First-principles data

HSE06+SOC gives HgGa4P4Se (space group No. 160) a thermopower of the undoped material at 900 K assuming DOS-proportional scattering of -823 μV/K.